[LDA] rock-salt InAs, germanium substituting for arsenic, substituted fraction x = 1/16: DOS within ~0.4 eV of E_F = 0.527 states/eV per atom
[r²SCAN] V4ZnC2S(11-20) in P-6m2, #187, thickness t = 6.0 Å: mean nearest-neighbour (NN) spacing = 2.066 angstrom, film thickness (nucleus to nucleus) = 5.703 angstrom, separation of the closest pair of atoms = 1.908 angstrom
[r²SCAN] Ca2WO5 in C2, #5: average electron effective mass = 3.07 m_e
[LDA] Cs6Fe2O5 in Cm, #8, chromium substituting for iron (site 1 of 2), substituted fraction x = 1/4: total spin magnetic moment of the cell = 2 μ_B, largest local magnetic moment (spin contribution) = 3.082 μ_B
[HSE06] Zr2Ir3In2 in R-3m, #166, platinum substituting for iridium (11-fold site), dopant: Pt, 8.33%: DOS within ~0.4 eV of E_F = 0.212 states/eV per atom
[HSEsol] BeZnSe2(110) in Pmn2_1, #31, thickness t = 10.2 Å: calculated minimum vertical band gap = 2.567 eV
[r2SCAN+SOC] HfNb5C4 in P-1, #2, neutral hafnium self-interstitial, 30 atoms/cell: DOS within ~0.4 eV of E_F = 0.382 states/eV per atom
[HSE06] MgSiO3 post-perovskite in Cmcm, #63: formation energy from the elements = -2.73 eV per atom [measured: MgSiO3 (phase not stated): formation enthalpy -370.2 kcal/mol (298 K)]
[EAM (force field)] WPd5Cu4 in P4/mmm, #123 (remark: doubtful: it relaxed to a cell whose proportions differ from the given one's by over 8%): atomic volume = 14.1 Å³/atom
[HSE06] In7P2As2Sb3 in Cm, #8, bismuth substituting for arsenic (site 2 of 2), substituted fraction x = 1/6: substitution energy = 0.72 eV
[PBEsol] CdHgO2 in R-3m: calculated minimum vertical band gap = 0.329 eV
[N12] Ti3AlO in Cmcm, neutral Ti vacancy (15-fold site), 30-atom cell, from the pure elements (remark: doubtful: it includes the strain energy of another functional's geometry): E_f = 2.47 eV
[PBEsol] SrPd2In in Pmmn: DOS within ~0.4 eV of E_F = 0.390 states/eV per atom
[r2SCAN+D3(BJ)-ATM+SOC] In2GeTe(110) in I-42d, #122, thickness t = 9.0 Å: surface formation energy = 0.53 J m⁻²
[PBEsol] Ba2Sc2Cu2TeSe5 in Amm2: hole conductivity effective mass (directional harmonic mean) = 0.351 m_e, alloy formation enthalpy from the Cmcm parent compounds BaScCuTe3 and BaScCuSe3 = 20.89 meV atom⁻¹
[HSE06] Fe6Co5Ni in P-3m1, (10-10) surface, 3.4 Å film: WF = 4.04 eV